First-principles data

r²SCAN+rVV10 predicts that a loss peak (mostly the O-H stretch of weakly hydrogen-bonded OH bonded to Si; the higher in wavenumber of 2 such) in the infrared difference spectrum (after less before, reacting groups only, field normal to the surface, 20 cm-1 line width) of the step Al-O-H* + HfCl4 → Al-O-HfCl3* + HCl (earlier: AlMe3 monomer binds at O-H and loses Me as CH4, then H2O replaces the grafted group's Me with OH, releasing CH4 (twice)) on hydroxylated (101) face of α-cristobalite SiO2 with 4.9 OH nm⁻² present as single silanols (supercell cross-section 1.6 nm²) (remark: not checked against measurements; the product may have lower forms) has an infrared intensity lost (per cell, as that of one line of the same height) of 35 km/mol.